Simulation summary

Mg2GeSe4 (I-42m), (101) surface, 15.7 Å film by PBEsol => IP 6.19 eV
(001)-oriented KSmF4 surface (Pnma), film 7.7 angstroms in thickness by PBEsol => largest atomic spin magnetic moment 4.859 μ_B
Ca2MnI6 (P-31m), nanosheet, 2L by rVV10 => electron affinity (EA) 4.21 eV
NbNiSi2 (P4/nmm), neutral Si_Nb defect, supercell size: 32 atoms, reference: pure elements by r2SCAN (remark: doubtful) => E_form 4.78 eV